Calculated properties

Compound  Space group  System  Functional  Work function Φ [eV]
YCuC  P42/mmc  (001) surface  DFT-r2SCAN  2.00